First-principles data

Q: What does r2SCAN meta-GGA give for Be₇Hf₃Ni₂ (R3̄m)?
A: The magnetic moment per atom is 0.16 Bohr magnetons per atom.

Q: What does r2SCAN meta-GGA give for BrI₂Li₆N (Fm3̄m)?
A: The magnetic moment per atom is 0.00 Bohr magnetons per atom.

Task: estimate the r2SCAN meta-GGA result for Al₄InP₅ (I4̄).
Answer: magnetic moment per atom 0.00 Bohr magnetons per atom

Task: estimate the HSE06 hybrid DFT result for FLiRaTe (P4/nmm).
Answer: magnetic moment per atom 0.00 Bohr magnetons per atom

Q: What does PBE0 give for F₆NaTa (Fm3̄m)?
A: The magnetic moment per atom is 0.00 Bohr magnetons per atom.

Q: What does r2SCAN+U give for Ba₂MoO₆Ta (Fm3̄m)?
A: The magnetic moment per atom is 0.00 Bohr magnetons per atom.

Q: What does r2SCAN meta-GGA give for GeNi₃ (Fm3̄m)?
A: The magnetic moment per atom is 0.00 Bohr magnetons per atom.

Q: What does r2SCAN+U+rVV10 give for MnNbBr6 (R-3) (remark: the magnetic order is undecided)?
A: The magnetic moment per atom is 0.00 Bohr magnetons per atom.

Q: What does DFT (PBEsol) give for Cs2RbHgF5 (Pmm2)?
A: The magnetic moment per atom is 0.00 Bohr magnetons per atom.

Task: estimate the r2SCAN meta-GGA result for Ga₂GeMgN₄ (I4̄2m).
Answer: magnetic moment per atom 0.00 Bohr magnetons per atom

Task: estimate the r2SCAN+U result for Cs₄F₁₁Ni₂Rb₃ (I4mm).
Answer: magnetic moment per atom 0.00 Bohr magnetons per atom

Task: estimate the HSE06 hybrid DFT result for RbNbF6 (Fm-3m).
Answer: magnetic moment per atom 0.00 Bohr magnetons per atom

Task: estimate the r2SCAN meta-GGA result for AlB₃O₆ (P6₃mc).
Answer: magnetic moment per atom 0.00 Bohr magnetons per atom

Task: estimate the DFT (PBE) result for Eu2PI2 (P-3m1).
Answer: magnetic moment per atom 2.60 Bohr magnetons per atom

Task: estimate the r2SCAN+U result for RbV2F6 (Fm-3m).
Answer: magnetic moment per atom 0.00 Bohr magnetons per atom

Q: What does r2SCAN meta-GGA give for Mn₂O₄Zn (Fddd)?
A: The magnetic moment per atom is 0.00 Bohr magnetons per atom.